HISS gives the C-for-Si substitution in the near-interface region of the SiO₂/4H-SiC(112̄0) stack (distance to interface 2 = 2.0 Å, in a-SiO₂, nearest neighbors 1 × C, 3 × O) (remark: one site in one model; a metastable level in HSE06; includes a wider rearrangement of the stack; not converged with the cell's size; its depth differs with its charge; the same calculation in HSE06 missed its lab check) a 0/-1 CTL referenced to the 4H-SiC VBM of 3.59 eV and a -1/-2 CTL referenced to the 4H-SiC VBM of 3.61 eV.